DFT results

* O vacancy with added H near the interface of monoclinic HfO2(001) on amorphous SiO2, 0.6 Å from interface 1 on the amorphous SiO2 side: HISS (remark: one site in one model; a metastable level in HSE06; the passivant doesn't stay bonded at the defect; the same calculation in HSE06 missed its lab check) E(+2/+1) − E_v, m-HfO2 2.23 eV